Simulation summary

ZnAlON in Pmn21
functional: DFT (r2SCAN)
heat of formation: -1.7 eV per atom